Simulation summary

When orthorhombic LiMnSiO4 (space group P2_12_12_1) (element: Li) is calculated with PBEsol with each end's own U and V, the V_avg for 100% Li extraction from PBEsol+U+V is 5.05 V.